First-principles data

We ran HSE06 on TbRhO3 in P21/m (remark: 4f levels left out) and found that its calculated band gap is 2.5 eV. We ran r2SCAN on ScNi4Si in Cccm and found that its shear elastic modulus is 83 GPa and its Young modulus is 216 GPa. We ran r2SCAN on Pb2Lu2O7 in Fd-3m and found that its r2SCAN electronic dielectric constant is 5.18. We ran HSE06 on Ba3PbBi4O12 in P1 and found that its calculated band gap is 0.8 eV. We ran r2SCAN on Ba2PbTiO6 in Fm-3m and found that its mass density is 7.35 g cm⁻³, its energy relative to competing phases is 5 meV per atom and its crystal binding energy relative to isolated atoms is 5.52 eV atom⁻¹. When Ba2Te3Se3 in Cm is calculated with r2SCAN, the cell volume per atom is 32 Å³ per atom. We ran HSE06 on Ca15OsO16 in Cmcm and found that its calculated band gap is 3.4 eV. We ran r²SCAN+rVV10 on Pb2AcBr2F5 in P63/mmc and found that its cell volume per atom is 22 Å³ per atom. We ran SCAN on helium in an interstitial position (He_{i}) in LuPaO4 in C2/m (remark: in a cell of 24 atoms) and found that its binding energy for single-He insertion is -0.92 eV and its ΔV on adding one He atom is 1.9 Å³. We ran r2SCAN on Fe2Co4NiAl3 in R-3m and found that its bulk modulus is 194 GPa. When Zr2Ru9AlC3 in Pmmm is calculated with r2SCAN, the mass density is 9.66 g cm⁻³, the energy relative to competing phases is 81 meV per atom, the crystal binding energy relative to isolated atoms is 6.58 eV atom⁻¹ and the DOS at EF is 0.34 per eV per atom. We ran r2SCAN on Li5Ti10B24 in P6/mmm and found that its formation enthalpy is -0.9 eV atom⁻¹. When TiSbTe in Immm is calculated with r2SCAN, the bulk modulus is 78 GPa. When ZrInAl2 in I4/mmm is calculated with r2SCAN, the mass density is 5.60 g cm⁻³, the energy relative to competing phases is 113 meV per atom, the crystal binding energy relative to isolated atoms is 4.17 eV atom⁻¹ and the DOS at EF is 0.35 per eV per atom. We ran r²SCAN+rVV10 on the (411) surface of CdAs2 in I4122 and found that its surface energy σ is 0.7 J/m2. When Ti11IrO24 in P2 is calculated with r²SCAN+U, the max. atomic moment is 0.44 μ_B, the net magnetization is 0.00 T and the min(E_non-FM) − EFM is -10 meV per magnetic atom. When CsZr3N4 in R-3m is calculated with r²SCAN+rVV10, with faces that a learned potential relaxed and DFT didn't, the formation energy of a 5 nm nanoparticle from MLIP-relaxed slabs (no DFT relaxation) is -1.519 eV atom⁻¹. We ran r2SCAN on Ce7In3O2 in I4/mmm (remark: the magnetic order is undecided) and found that its net magnetization is 0.0 Bohr magnetons per atom. When TlPr4Te3 in I4/mmm is calculated with r²SCAN+rVV10, the mass density is 7.29 g cm⁻³, the energy relative to competing phases is -12 meV per atom and the DOS at EF is 0.32 per eV per atom. We ran r2SCAN on a (0 0 1)-oriented Ni3Al2Ge surface in P4/mmm (remark: on (001), O next to Ge, H to Ni) and found that its r2SCAN energy of H2O fragments coadsorbed on neighboring sites is -0.11 eV. We ran r2SCAN on a (10-10)-oriented TaWC2 surface in P63/mmc and found that its work function Φ is 4.2 eV. When HfV9O25 in P-1 is calculated with r²SCAN+U (remark: the magnetic order is undecided), the max. atomic moment is 0.76 μ_B, the net magnetization is 0.03 T and the min(E_non-FM) − EFM is 0.0 meV per magnetic atom. When NaLaSb2O7 in Imma is calculated with r2SCAN, the cell volume per atom is 13 Å³ per atom. We ran r2SCAN on La2O3 in P-4m2 and found that its mass density is 5.79 g cm⁻³ and its crystal binding energy relative to isolated atoms is 6.80 eV atom⁻¹. When La2O3 (P-3m1) is measured, the density is 6560 kg/m³ and the cohesive energy is 7.0141 eV per atom (0 K). When Li2MnHfO4 in P41 is calculated with a learned potential, on a structure that the potential relaxed and DFT didn't, the volume after relaxation with a machine-learning interatomic potential instead of DFT is 10.42 Å³ per atom, the MLIP formation energy (MLIP-relaxed structure, no DFT relaxation) is -2.792 eV atom⁻¹ and the MLP-predicted formation energy with respect to competing phases for a structure relaxed by the MLP only, without DFT is 44 meV per atom. We ran DD-RSH-CAM with spin-orbit coupling on K2Ba3Mg2H12 in R-3m and found that its offset of the lowest direct gap above the band gap calculated with DD-RSH-CAM is 0.05 eV. When Ga2SeS2 in Cmc21 is calculated with HSE06, the calculated lowest direct bandgap is 2.21 eV. We ran r2SCAN on BaTaSbO6 in P312 and found that its mass density is 6.26 g cm⁻³, its energy relative to competing phases is 42 meV per atom and its crystal binding energy relative to isolated atoms is 5.92 eV atom⁻¹. We ran r²SCAN+rVV10 on RbNa3O2 in R-3m and found that its shear elastic modulus is 16 GPa and its Young modulus is 39 GPa. When GaPO4 in Pbca is calculated with a search for surface states (r²SCAN), the calculated portion of the bandgap spanned by surface states is 0.28 eV, the calculated extent of occupied surface states into the band gap is 0.28 eV and the calculated extension of empty surface states into the gap from the conduction band edge is 0.00 eV. We ran PBE0 on Li3TaO4 in Pmn21 and found that its net magnetization is 0.0 Bohr magnetons per atom. We ran r2SCAN on the (102) surface of MgZn3Se4 in I-42m and found that its valence band maximum below the vacuum level is 6.1 eV.